Simulation summary

Task: estimate the hybrid DFT (HSE06) result for Au7Co (Fm-3m, cubic) (remark: not the ground state).
Answer: min. optical phonon freq. at Γ (imag. as negative) 46.66 cm^-1